DFT results

Calculations on the gas-phase dissociative ionization e⁻ + ZnMe(NSi2H6) → ZnMe + NSi2H6⁺ (rearranged) + 2 e⁻ with ωB97M-V//ωB97X-D3(BJ) (remark: not checked against measurements) yield a thermochemical threshold energy at 0 K of 9.81 eV.
Calculations on the gas-phase dissociative ionization e⁻ + Si(CH2SiMe3)Cl3 → Si(CH2SiMe3)Cl2 + Cl⁺ + 2 e⁻ with PBE0-D3(BJ)//ωB97X-D3(BJ) (remark: not checked against measurements) yield a thermochemical threshold energy at 0 K of 17.63 eV.
Calculations on the gas-phase dissociative ionization e⁻ + Hguan → guan⁺ (rearranged) + H + 2 e⁻ (parent molecule: N,N'-diisopropyl-N'',N''-dimethylguanidine, guan: the neutral radical of the N,N'-diisopropyl-2-dimethylamidoguanidinato ligand) with B2GP-PLYP-D3(BJ)//ωB97X-D3(BJ) (remark: this method's mean absolute error is over its lab check's limit) yield a thermochemical threshold energy at 0 K of 9.42 eV.
Calculations on the gas-phase ion-pair formation e⁻ + Mo(NtBu)Me → MoMe⁻ + NtBu⁺ (rearranged) + e⁻ with B2GP-PLYP-D3(BJ)//ωB97X-D3(BJ) (remark: not checked against measurements; spin-contaminated) yield a thermochemical threshold energy at 0 K of 10.01 eV.
Calculations on the reaction Ge(O)H(g) + e⁻ → GeO(g) + H⁻(g) with PBE0-D3(BJ)//ωB97X-D3(BJ) (remark: not checked against measurements) yield a thermochemical threshold energy at 0 K of 0.16 eV.
With PBE0-D3(BJ)//ωB97X-D3(BJ), we obtain for the gas-phase dissociative ionization e⁻ + Co(EtCp)H → Co(EtCp) + H⁺ + 2 e⁻ (remark: not checked against measurements) a thermochemical threshold energy at 0 K of 16.64 eV.
Calculations on the gas-phase reaction e + SiHFBr → SiHBr + F⁺ + 2e with B2GP-PLYP-D3(BJ)//ωB97X-D3(BJ) (remark: not checked against measurements) yield a thermochemical threshold energy at 0 K of 22.48 eV.
With r²SCAN-D4//ωB97X-D3(BJ), we obtain for dissociative electron ionisation of an isolated S2Cl2 molecule into SSCl⁺, atomic chlorine and 2 outgoing electrons (parent molecule: disulfur dichloride) (remark: not checked against measurements) a thermochemical threshold energy at 0 K of 11.28 eV.